DFT results

## Mg5Y3 (space group No. 139)
GGA-PBEsol results
E_f: -0.09 eV/atom

## CuNCO (space group No. 11), (001) in-plane biaxial strain of +1.5%, no out-of-plane cell relaxation
GW (G0W0@HSE06) results
calculated E_gap: 5.26 eV

## BaPtO3 (barium platinate) (space group No. 194), constrained to the BaNiO3 lattice
HSE06 hybrid DFT results
conduction-band effective mass: 0.91 mₑ

## SiTe (silicon monotelluride) (space group No. 36), uniaxially strained by +1.5% along [001]
GLLB-SC results
conduction-band effective mass: 0.24 mₑ